Computed values

r2SCAN meta-GGA run on cubic ZrV₄Mo in F4̄3m finished: net magnetic moment μ = 0.05 Bohr magnetons per atom
r2SCAN meta-GGA run on hexagonal WCo₅ in P6̄2m finished: net magnetic moment μ = 1.07 Bohr magnetons per atom